Simulation summary

tetragonal ordered Sr₀.₅Ca₀.₅CuO₂ (P4/mmm), ε_biax = -3% in the (110) plane by PBE → density of states within about 0.2 eV of the Fermi energy 0.177 states/eV per atom
monoclinic Nb₆C₅N (C2/m) by LDA → calculated band gap 0.00 eV
tetragonal lanthanum oxychloride, ε_biax = +3% in the (100) plane by LAK → average electron effective mass 0.86 m₀
rhombohedral ordered LiTa₀.₅Nb₀.₅O₃ (R3̄), ε_biax = -1% in the (0001) plane by HSE06@PBE → calculated band gap 4.84 eV
rhombohedral ordered AlP₀.₆As₀.₄ (R3m) by PET-OMat-S (machine-learned potential) → V/N 21.9 A^3/atom
tetragonal AlGa₂Sb₃ (I4̄m2) by PBEsol → calculated band gap 0.37 eV
MoW3S8 (Imm2), -0.8% biaxial strain in the (001) plane by GFN1-xTB (tight binding) → orientationally averaged effective hole mass (harmonic average) 0.722 m₀, energy difference ΔE with respect to the unstrained lattice 1.010 meV/atom, half-trace of the in-plane stress tensor (compression negative) -1.213 GPa
rhombohedral ordered GaP₀.₆As₀.₄ (R3m), under uniaxial strain of -4.5% in the [11̄00] direction by vdW-DF2 → average electron effective mass 0.17 m₀
cubic Hf₂CdSrO₆ (Fm3̄m) by SevenNet-l3i5 (machine-learned potential) → min. optical phonon freq. at Γ (imag. as negative) -215.7 cm^-1
hexagonal InBNP (P6̄m2) by r²SCAN+rVV10 → V/N 17.4 A^3/atom
Ge (Cmcm) by PBEsol → a-axis length 4.011 Å, b-axis length 11.15 Å, unit-cell edge length c 13.20 Å, density 4.899 g/cc, average distance from each atom to its closest neighbor 2.443 Å, shortest distance between germanium and a neighbouring atom 2.440 Å [experiment: Ge (diamond, Fd-3m): density = 5.32 g/cm³ (298 K)]
orthorhombic ordered VSn₀.₅Ge₀.₅ (Pmmm) by PET-OMat-S (machine-learned potential) → V/N 16.4 A^3/atom